Calculations on a freestanding sheet of FeOCl-type INZr (1 layer) with PBE0@PBE yield a calculated band gap of 3.25 eV.
Calculations on a sheet of SnPbO2 (P4/nmm) (1 layer) with rev-vdW-DF2 yield a calculated band gap of 2.41 eV.